First-principles data

| compound | space group | theory | remark | RbMgF3–NaMgF3 mixing energy (Pm-3m endmembers as reference) [meV per atom] |
|---|---|---|---|---|
| RbNaMg2F6 | P4/mmm | vdW-DF-cx | doubtful: it includes the strain energy of another functional's geometry | 5.685 |